Calculations on BaSrAl$_7$Ge (barium strontium aluminum germanide) (P4mm) with DFT-PBE yield a density of states within about 0.2 eV of the Fermi energy of 0.346 states/eV per atom.
Calculations on hcp Cd (P63/mmc) with MACE-MPA-0 (machine-learned potential) (remark: without LO-TO splitting) yield an ω$_{max}$(Γ) of 85 1/cm.